Crystal  Space group  Functional  Result
In2Ag3Sr2  Cmcm  r2SCAN  mean Bader charge (Sr) 1.38 e; mean Bader charge (Ag) -0.81 e; mean Bader charge (In) -0.16 e
Ba3CaAu  Pm-3m  r2SCAN  mean Bader charge (Ba) 0.92 e; mean Bader charge (Ca) -1.06 e; mean Bader charge (Au) -1.70 e